First-principles data

formula  symmetry  case  functional  remark  result
hexagonal La2O3  -  La-site Zr next to an O interstitial, net charge +1, on the oxygen lattice site with 6 O–La bonds of 2.73 Å  DFT-r2SCAN  such values missed their lab check  initial-state O 1s binding-energy shift from the perfect crystal (one atom 1.1 Å from the defect's centre) 2.58 eV; initial-state O 1s binding-energy shift from the perfect crystal (one atom 2.0 Å from the defect's centre) 0.37 eV; initial-state O 1s binding-energy shift from the perfect crystal (one atom 2.2 Å from the defect's centre) 0.36 eV; initial-state O 1s binding-energy shift from the perfect crystal (one atom 2.3 Å from the defect's centre) 0.24 eV; initial-state O 1s binding-energy shift from the perfect crystal (one atom 2.4 Å from the defect's centre) 2.57 eV; initial-state O 1s binding-energy shift from the perfect crystal (one atom 2.9 Å from the defect's centre) 0.43 eV
the reaction Ir(MeCp)(chd)* → Ir(MeCp)* + chd* on Ir(111) precovered with 5.6 NH per nm²  -  1.61 nm² cell, chd: 1,3-cyclohexadiene  rev-vdW-DF2  the layer has a lower arrangement that the search missed; the search may have missed a lower arrangement of the layer; a lower path, on which other bonds change too, may exist; DFT didn't follow the whole path  Ir-C distance in the transition state (breaking bond) 2.67 Å; magnitude of the transition state's imaginary frequency (rigid slab) 114 cm-1; net Bader charge on the adsorbate in the transition state 0.46 e; zero-point correction to the forward barrier -0.09 eV
interstitial O near the interface of Al2O3 on Al0.25Ga0.75N(0001)  -  0.9 Å into the amorphous Al2O3 from interface 1, the Ga face, (0001), of Al0.25Ga0.75N against Al2O3, bonded to 3 Al at charge +1, bonded to 3 Al at charge -2  DFT-HSE06  one site in one model  net spin moment (charge state -1) 1 μB; length of the O atom's shortest bond, to Al (charge state -1) 1.798 Å; intrinsic atomic orbital (IAO) charge of the O atom (charge state -1) -0.72 e; largest Hirshfeld spin of one atom, on O (charge state -1) 0.55 μB
amorphous InGaZnO_x (In/Ga/Zn molar ratio 3/2/1)  -  O atom (bonded to 2 In, 1 Ga and 1 Zn at 1.97 to 2.18 Å), pristine structure from quench run 5  DFT-r2SCAN  such values missed their lab check; a learned potential made the glass  quadrupole coupling C_Q of ¹⁷O -2.19 MHz; field-gradient asymmetry η 0.53
α-cristobalite SiO2(101) surface with a single-silanol density of 4.9 nm⁻²  -  reaction O-Ni(iPr-amd)* + H2S → O-Ni(SH)* + HiPr-amd (co-reactant's ligand exchange; following O-H* + Ni(iPr-amd)2 → O-Ni(iPr-amd)* + HiPr-amd; the grafted Ni is bonded to one O and one OH of the surface; iPr-amd = N,N'-diisopropylacetamidinato), slab model with a 1.63 nm² lateral cell  r2SCAN+rVV10  the reference surface isn't in its lowest form; the reference surface relaxed to a lower form  zero-point correction to the activation barrier (from the adsorbed state) -0.09 eV; zero-point correction to the transition-state energy (relative to the separated reactants) 0.01 eV; zero-point correction to the adsorption energy before reaction 0.11 eV; zero-point correction to the reaction energy (from the separated reactants to the separated products) 0.17 eV
InP  -  P-site C next to P-site C, charge +2, Cs symmetry, local vibrational mode: the 2nd highest of 5, in a phonon gap  DFT-r2SCAN  -  share of the mode's kinetic energy (on one of the defect's two C) 0.58; share of the mode's kinetic energy (on the other of the defect's two C) 0.12; share of the mode's kinetic energy (on an In 2.33 Å from the defect's C) 0.04; angle of the motion from a ⟨100⟩ direction (for one of the defect's two C) 0 degrees
ordered Mg0.5Zn0.5Se  P-4m2  Ar interstitial defect, ordered alloy  r2SCAN+rVV10 with HSE06 band edges  the carriers may be the host's own; a lower state may be missing; the host's gap may be too narrow  transition level above valence band (+2/0) 0.66 eV; transition level below conduction band (+2/0) 2.28 eV
(CH3)2NNH2* → CH3N(CH2)NH2* + H* on Ru(0001) at a DMBD precoverage of 1.3 nm⁻²  -  1.59 nm² cell, dmbd: 2,3-dimethylbutadiene  harmonic transition-state theory on RPBE//rev-vdW-DF2  may be too fast, as any rise to the separated fragments isn't counted  log10 of the forward rate constant in s⁻¹ (200 °C) 5.6; log10 of the forward rate constant in s⁻¹ (300 °C) 6.9; log10 of the forward rate constant in s⁻¹ (400 °C) 7.7
dangling bond of Ge3≡Ge• type near the Ge(001)/GeO2 interface  -  1.5 Å into the Ge from interface 2, total charge 0, reaction: Ge• + HCl → Ge-Cl + H  LC-ωPBE  one path at one site in one model; an end point may not be fully relaxed; not checked against measurements  reaction energy from separated reactants to separated products 1.68 eV
clean Mo(110)  -  surface Mo atom (bonded to 10 Mo, and to C of the adsorbate; 0.1 Å above the adsorbate-free surface's top heavy atom) beside intact adsorbed CF2, adsorbed at an areal density of 0.89/nm²  r2SCAN+rVV10  at best metastable, as a reacted form is lower  shortest bond length Mo-Mo 2.66 Å; longest bond length Mo-Mo 3.19 Å; bond length Mo-C (to the adsorbate) 2.06 Å
bare TiN(100)  -  one impact of a neutral 5 eV Cl atom, incident along the normal, on a line that passes 1.08 Å from N at the top and 1.12 Å from Ti 0.2 Å below the top, slab at 0 K, depths below the host's highest atom, negative above it  r2SCAN molecular dynamics  one trajectory, not a mean  distance from the projectile to its nearest atom (at 91.7 fs) 2.94 Å; distance from the projectile to its nearest atom (at 107.9 fs) 3.22 Å; distance from the projectile to its nearest atom (at 128.3 fs) 3.57 Å; distance from the projectile to its nearest atom (at 150.7 fs) 3.91 Å; distance from the projectile to its nearest atom (at 173.1 fs) 4.25 Å
RhSi  Pnma  Ir in solid solution, chemical potentials bounded by the elemental phases or spontaneous vacancy formation, competing compounds not considered  RPBE on r2SCAN geometries  not checked against measurements  equilibrium activation energy of diffusion as an interstitial, from its most stable site (Rh-rich) 3.69 eV; equilibrium activation energy of diffusion as an interstitial, from its most stable site (Si-rich) 5.27 eV